Calculated properties

formula	system	functional	remark	⁷¹Ga C_Q [MHz]
amorphous InGaZnO4 (cooled at 270 K/ps)	Ga atom (bonded to 5 O; to 4 O without the defect; 2.42 Å from the defect) at an O vacancy holding one H (charge -1; as H on metal; the missing O was bonded to 2 In and 2 Ga; nearest metals Ga at 2.1 Å, In at 2.4 Å, Ga at 2.4 Å, In at 2.8 Å and In at 3.2 Å)	HSE06 on r2SCAN geometries	such values missed their lab check; a learned potential made the glass; it may ionize in a larger cell; metals trap two of the electrons, and in HSE06 such forms are almost never as stable as charge +1; includes a lasting rearrangement of the glass	21.6